Calculated properties

formula & case & theory & result \\
\hline
gaseous Cu(CH3N(CH3)CHCH(CH3)O)(dmap) & dmap: 1-dimethylamino-2-propoxide & ωB97X-D3(BJ) & dipole moment 1.17 D \\
gaseous C4H16B2N2 (SMILES C[N+]1(C)[BH2-][N+](C)(C)[BH2-]1) & from the crystal with space group P-1, 1 formula unit per primitive cell & rev-vdW-DF2 & dipole moment 0.52 D; lowest harmonic wavenumber 58 cm-1; mean B-N bond length 1.609 Å \\